First-principles data

formula; space group; case; method; lowest optical phonon at the zone centre (negative if imaginary) [cm⁻¹]; mean lattice thermal conductivity at 300 K [W/(m K)]; lattice thermal conductivity across the c axis at 300 K [W/(m K)]; lattice thermal conductivity along the c axis at 300 K [W/(m K)]; mean lattice thermal conductivity at 300 K with a single isotope of each element [W/(m K)]
AlGa2N3; P3m1; -1.5% uniaxial strain parallel to [0001]; DFT (PBEsol); 121.9; 134.0; 151.0; 99.87; 148.9